Simulation summary

AgCu$_2$Pt (P2/m) by MS0 (remark: doubtful: it includes the strain energy of another functional's geometry) => E$_{form}$ 0.0 eV/atom
AlInO$_3$ (P2$_1$/m) by MACE-MPA-0 (machine-learned potential) => Voigt–Reuss–Hill shear modulus 61.21 GPa, VRH Young's modulus 158.5 GPa, Poisson's ratio (Hill) 0.294, isotropic aggregate V$_P$ 6.563 km/s, polycrystalline transverse sound velocity 3.543 km/s, Debye characteristic temperature from elastic data 501.7 K
COZr$_2$ (R$\bar{3}$m), at 6 GPa by DFT (LDA) => theoretical bandgap 0.0 eV
15R-ZnS (R3m), +0.8% biaxial strain in the (0001) plane by DFT-r2SCAN => strain energy E$_s$ 1.238 meV atom⁻¹, mean in-plane stress (negative in compression) 1.254 GPa
CoCuRuTi (F$\bar{4}$3m) by DFT-PBEsol => net magnetic moment μ 0.3 μ_B/atom
potassium hexafluoroantimonate (R$\bar{3}$) by DFT-PBEsol => CBM effective mass 0.85 mₑ
BiO$_6$SbSr$_2$ (R$\bar{3}$) by DFT-HSE06 => ρ$_{calc}$ 6.784 g/cc, mean NN distance 2.127 angstrom, a-axis length 5.988 angstrom, unit cell dimension c 14.24 angstrom, average nearest-neighbor distance around Bi (CN = 6) 2.327 angstrom, average nearest-neighbor distance around Sb (CN = 6) 1.992 angstrom
N$_2$Y$_3$ (P$\bar{3}$m1) by DFT-r2SCAN => E$_{form}$ -1.6 eV/atom
NbTa$_2$W (F$\bar{4}$3m), at the lattice parameters of Ta$_2$WMo by DFT-r2SCAN => density of states within about 0.2 eV of the Fermi energy 0.964 states/eV per atom, mean magnitude of the group velocity on the Fermi surface 6.615 10⁵ m/s
TaRhIr2 (P4/mmm) by DFT-PBEsol => elastic tensor component C$_{13}$ 239.5 GPa, elastic tensor component C$_{33}$ 531.4 GPa, elastic tensor component C$_{44}$ 254.9 GPa, direction-averaged Drude plasma frequency 5.445 eV, free-carrier plasma energy in the ab plane 5.564 eV, c-axis Drude plasma frequency 5.199 eV
YAgSn2S4 (P2/m), -1% uniaxial strain along [001] by DFT-PBEsol => min. optical phonon freq. at Γ (imag. as negative) -25.53 cm^-1
CaNiSi$_2$ (R$\bar{3}$m) by optB86b-vdW => E$_{form}$ -0.6 eV/atom